Computed values

two Sc atoms substituting for Al, paired, at the 180° domain wall on (101̄0) in wurtzite AlN, IDB* zigzag boundary, defect charge q = 0, at (0.333, 0.667, 0) and (-0.667, -0.333, 0) in units of the non-polar parent's lattice vectors, sheet density of one defect per 185 Å², wall translated with a flat profile by r2SCAN+rVV10 (remark: not checked against measurements) => highest overall climb for the wall to pass the defect (easier direction) 6.108 eV, highest overall climb for the wall to pass the defect (harder direction) 6.110 eV, barrier for the same area of wall without the defect 6.034 eV
La dopant on the Hf site at the 180° (010) domain wall in orthorhombic Pca2_1 HfO₂, with the tetragonal pattern kept and the polar layers in register, at -1% biaxial strain across the polar axis, charge -1, defect at (0, 0, 0) of the non-polar parent's cell, one defect per 53 Å² of wall, wall moving with oxygen staying in its cation tetrahedron by HSE06 on r2SCAN+rVV10 geometries (remark: not checked against measurements; the wall slides freely from some places; uncorrected for its images' field, which can attract the wall) => highest overall climb for the wall to pass the defect (easier direction) 0.435 eV, highest overall climb for the wall to pass the defect (harder direction) 0.673 eV
Al in place of Hf paired with a vacancy of O at the 180° domain wall on (010) in polar orthorhombic (Pca21) Hf0.5Zr0.5O2, with the tetragonal pattern kept and the polar layers in register, cations ordered in planes that alternate along c, charge +1, defect at (0, 0, 0) and (-0.25, -0.25, 0.25) of the non-polar parent's cell, 3-fold O site, one defect per 53 Å² of wall, wall moving with oxygen staying in its cation tetrahedron by LDA on r2SCAN+rVV10 geometries (remark: not checked against measurements; the wall slides freely from some places; only estimated from the clean wall's barrier; uncorrected for its images' field, which can attract the wall) => highest overall climb for the wall to pass the defect (easier direction) 1.301 eV, highest overall climb for the wall to pass the defect (harder direction) 1.378 eV
pair of B and Sc atoms, each substituting for Al, at the 180° domain wall on the (101̄0) plane of wurtzite AlN, IDB* zigzag boundary, defect charge q = 0, at (0.333, 0.667, 0) and (-0.333, 0.333, -0.5) in units of the non-polar parent's lattice vectors, sheet density of one defect per 93 Å², wall translated with a flat profile by HSE06 on r2SCAN+rVV10 geometries (remark: not checked against measurements) => highest overall climb for the wall to pass the defect (easier direction) 3.200 eV, highest overall climb for the wall to pass the defect (harder direction) 3.324 eV, barrier for the same area of wall without the defect 3.071 eV
substitutional Y on the Hf site with a paired O vacancy at the 180° domain boundary on the (100) plane in polar Pca2₁ HfO₂, with the tetragonal pattern reversed and the polar layers in register, charge +1, defect at (0, 0, 0) and (-0.25, -0.25, 0.25) of the non-polar parent's cell, 3-fold O site, one defect per 51 Å² of wall, wall moving with oxygen crossing the cation plane by LDA on r2SCAN+rVV10 geometries (remark: not checked against measurements; the wall slides freely from some places; uncorrected for its images' field, which can attract the wall) => highest overall climb for the wall to pass the defect (easier direction) 1.220 eV, highest overall climb for the wall to pass the defect (harder direction) 1.258 eV
a vacancy of O at the 180° domain wall on (010) in polar orthorhombic (Pca21) HfO2, with the tetragonal pattern kept and the polar layers in register, at -1% biaxial strain across the polar axis, charge +2, defect at (0.25, 0.75, 0.25) of the non-polar parent's cell, 3-fold O site, one defect per 53 Å² of wall, wall moving with oxygen staying in its cation tetrahedron by r2SCAN+rVV10 (remark: not checked against measurements; the wall slides freely from some places; uncorrected for its images' field, which can attract the wall) => highest overall climb for the wall to pass the defect (easier direction) 0.876 eV, highest overall climb for the wall to pass the defect (harder direction) 0.897 eV
substitutional Y on the Hf site with a paired O vacancy at the 180° domain boundary on the (010) plane in polar Pca2₁ Hf₀.₅Zr₀.₅O₂, for a complex in the +1 charge state at (0, 0, 0) and (-0.25, -0.25, -0.25) of the nonpolar parent cell, one per 53 Å² of wall, 3-fold oxygen site, cation layers alternating along c, tetragonal distortion inverted, polar layers in registry, Pbca-like wall advancing as O moves through the cation plane by PBEsol on r2SCAN+rVV10 geometries (remark: not checked against measurements; a lower path may be missing; a well on the path isn't counted; uncorrected for its images' field, which can attract the wall) => highest overall climb for the wall to pass the defect (easier direction) 0.817 eV, highest overall climb for the wall to pass the defect (harder direction) 1.459 eV
Si dopant on the Hf site at the 180° (010) domain wall in orthorhombic Pca2_1 Hf₀.₅Zr₀.₅O₂, with the tetragonal pattern kept and the polar layers in register, cations ordered in planes that alternate along c, at +1% biaxial strain across the polar axis, charge 0, defect at (0, 0, 0) of the non-polar parent's cell, one defect per 53 Å² of wall, wall moving with oxygen staying in its cation tetrahedron by r2SCAN on r2SCAN+rVV10 geometries (remark: not checked against measurements; the defect partly reverses its neighbours; the wall slides freely from some places) => highest overall climb for the wall to pass the defect (easier direction) 0.941 eV, highest overall climb for the wall to pass the defect (harder direction) 0.941 eV
Zr in place of Ti at the head-to-tail 90° domain wall on (101) in tetragonal PbTiO3, charge 0, defect at (0.5, 0.5, 0.5) of the non-polar parent's cell, one defect per 89 Å² of wall by r2SCAN on r2SCAN+rVV10 geometries (remark: not checked against measurements; a lower bound) => highest overall climb for the wall to pass the defect (easier direction) 0.171 eV, highest overall climb for the wall to pass the defect (harder direction) 0.172 eV, barrier for the same area of wall without the defect 0.047 eV
interstitial O at the 180° domain wall on (010) in polar orthorhombic (Pca21) Hf0.5Zr0.5O2, tetragonal distortion pattern retained, polar layers in registry, cations ordered in alternating (001) planes, q = -2, defect at fractional coordinates (0, 0, 0.5) of the nonpolar parent, 53 Å² of wall per defect, wall migration without O atoms leaving their cation tetrahedra by LDA on r2SCAN+rVV10 geometries (remark: not checked against measurements; the defect partly reverses its neighbours; the defect changes its form as the wall passes; a layer can be half reversed, so the wall's places are only nominal; the extra O can hold its layer partly reversed; the wall slides freely from some places; uncorrected for its images' field, which can attract the wall) => highest overall climb for the wall to pass the defect (easier direction) 0.467 eV, highest overall climb for the wall to pass the defect (harder direction) 0.509 eV
N-for-O substitution at a (011)-plane 90° domain wall with head-to-tail polarization in the Pca2_1 phase of HfO₂, a twin that exchanges b and c, by the operation (a,c,b), charge -1, defect at (0.25, 0.75, 0.25) of the non-polar parent's cell, O site 3-fold in one domain and 4-fold in the other, one defect per 74 Å² of wall, wall moving with oxygen staying in its cation tetrahedron by r2SCAN on r2SCAN+rVV10 geometries (remark: not checked against measurements; the periodic cell distorts the wall's potential step; the wall slides freely from some places; uncorrected for its images' field, which can attract the wall) => highest overall climb for the wall to pass the defect (easier direction) 0.125 eV, highest overall climb for the wall to pass the defect (harder direction) 0.542 eV
Si dopant on the Hf site at the 180° (100) domain wall in orthorhombic Pca2_1 HfO₂, unflipped tetragonal distortion, zero polar-layer shift across the wall, q = 0, defect at x = 0, y = 0, z = 0 of the nonpolar parent cell, areal density 1/(51 Å²) on the wall, wall migration with oxygen remaining in the same tetrahedral hole by r2SCAN+rVV10 (remark: not checked against measurements; the fixed cell favours places midway through a step; depends on the cell's width) => highest overall climb for the wall to pass the defect (easier direction) 1.035 eV, highest overall climb for the wall to pass the defect (harder direction) 1.043 eV
substitutional Al on the Zr site with a paired O vacancy at the 180° domain boundary on the (100) plane in polar Pca2₁ ZrO₂, with the tetragonal pattern reversed and the polar layers in register, charge +1, defect at (0, 0, 0) and (-0.25, -0.25, 0.25) of the non-polar parent's cell, 3-fold O site, one defect per 51 Å² of wall, wall moving with oxygen crossing the cation plane by HSE06 on r2SCAN+rVV10 geometries (remark: not checked against measurements; the wall slides freely from some places; uncorrected for its images' field, which can attract the wall) => highest overall climb for the wall to pass the defect (easier direction) 0.812 eV, highest overall climb for the wall to pass the defect (harder direction) 1.011 eV
Al dopant on the Hf site at the 180° (100) domain wall in orthorhombic Pca2_1 HfO₂, with the tetragonal pattern reversed and the polar layers in register, charge -1, defect at (0, 0, 0) of the non-polar parent's cell, one defect per 51 Å² of wall, wall moving with oxygen crossing the cation plane by LDA on r2SCAN+rVV10 geometries (remark: not checked against measurements; the wall slides freely from some places; uncorrected for its images' field, which can attract the wall) => highest overall climb for the wall to pass the defect (easier direction) 0.450 eV, highest overall climb for the wall to pass the defect (harder direction) 0.611 eV
Gd-for-Hf substitution at a (011)-plane 90° domain wall with head-to-tail polarization in the Pca2_1 phase of HfO₂, b–c twin boundary via (a,c,b), defect with q = -1 at (0.5, 0.5, 0) in nonpolar parent coordinates, areal defect density 1/(74 Å²), boundary migrates with O remaining in the same cation tetrahedron by r2SCAN on r2SCAN+rVV10 geometries (remark: not checked against measurements; the periodic cell distorts the wall's potential step; the wall slides freely from some places; uncorrected for its images' field, which can attract the wall) => highest overall climb for the wall to pass the defect (easier direction) 0.247 eV, highest overall climb for the wall to pass the defect (harder direction) 0.280 eV
pair of B and Sc atoms, each substituting for Ga, at the 180° domain wall on the (101̄0) plane of wurtzite GaN, IDB* zigzag boundary, defect charge q = 0, at (0.333, 0.667, 0) and (-0.333, 0.333, -0.5) in units of the non-polar parent's lattice vectors, sheet density of one defect per 99 Å², wall translated with a flat profile by LDA on r2SCAN+rVV10 geometries (remark: not checked against measurements) => highest overall climb for the wall to pass the defect (easier direction) 3.665 eV, highest overall climb for the wall to pass the defect (harder direction) 3.741 eV, barrier for the same area of wall without the defect 3.459 eV
Mg in place of Al paired with O in place of N at the 180° domain wall on (10-10) in wurtzite AlN, the zigzag inversion boundary IDB*, charge 0, defect at (0.333, 0.667, 0) and (-0.333, 0.333, 0) of the non-polar parent's cell, one defect per 93 Å² of wall, wall moving held flat by HSE06 on r2SCAN+rVV10 geometries (remark: not checked against measurements) => highest overall climb for the wall to pass the defect (easier direction) 3.279 eV, highest overall climb for the wall to pass the defect (harder direction) 3.313 eV, barrier for the same area of wall without the defect 3.071 eV
Bi in place of Pb at the head-to-tail 90° domain wall on (101) in tetragonal PbTiO3, charge +1, defect at (0, 0, 0) of the non-polar parent's cell, one defect per 89 Å² of wall by r2SCAN on r2SCAN+rVV10 geometries (remark: not checked against measurements; the periodic cell distorts the wall's potential step; uncorrected for its images' field, which can attract the wall; a lower bound) => highest overall climb for the wall to pass the defect (easier direction) 0.285 eV, highest overall climb for the wall to pass the defect (harder direction) 0.363 eV